CdIn2I4 (P21); r2SCAN+rVV10; pressure dependence of the mean index of refraction d⟨n⟩/dP 122.69 10⁻³ per GPa; highest photoelastic stress coefficient 112.82 per TPa; maximum M2 (longitudinal acoustic mode) 459.2 10⁻¹⁵ s³/kg; max. Brillouin FOM (n⁷p²/ρv) 4623.9 10⁻⁹ m² s/kg
CuNd3S7Sn (P63); hybrid DFT (HSE06) (remark: 4f levels left out); theoretical bandgap 2.75 eV